Computed values

Calculations on CN₅NbTi₅ (P3m1) with PBEsol yield an E_f of -1.65 eV per atom.
Calculations on zinc silicon nitride (R3m) (external pressure of 2.5 GPa) with PBEsol on HSE06 bands + spin-orbit coupling yield a 300 K electron mobility averaged over x, y and z of 802.3 cm²/(V s), a basal-plane electron mobility at room temperature of 941.0 cm²/(V s), an electron mobility parallel to c at room temperature of 524.9 cm²/(V s), a one-third of the trace of the hole mobility tensor at room temperature of 53.64 cm²/(V s) and a μ_h in the basal plane at room temperature of 74.30 cm²/(V s).
Calculations on CdCsLiSe₂ (I4̄m2) with r2SCAN yield a reciprocal of the direction-averaged inverse hole effective mass of 0.709 m0.
Calculations on HfN₂Ti₂ (Immm) with PET-MAD-S 1.6 (machine-learned potential) yield a minimum optical phonon frequency ω_min at the Γ point (imaginary modes negative) of 163.3 cm⁻¹.
Calculations on CaGeTe₂ (R3̄m) (external pressure of 3 GPa) with r2SCAN yield a lattice parameter along the a axis of 4.279 Å, a c lattice constant of 21.35 Å, a density of 5.413 g cm⁻³, a mean nearest-neighbour (NN) spacing of 3.012 Å, a smallest first-neighbour distance of calcium of 3.114 Å and a longest center-to-vertex distance in the Ca coordination polyhedron of 3.114 Å.
Calculations on ZnAlAsSe (R3m) with PET-OMat-S (machine-learned potential) yield an atomic volume of 23.6 Å³/atom.
With r2SCAN, we obtain for CdSe₂Te₄Zn₅ (P3m1) a density of 5.543 g cm⁻³, a mean nearest-neighbour (NN) spacing of 2.568 Å, a lattice parameter along the a axis of 4.266 Å, a c lattice constant of 21.05 Å and an avg. NN distance at the Cd site (4 neighbors) of 2.689 Å.
With TASK, we obtain for SnPbHf2O6 (R3m) an electron band mass of 0.42 m0.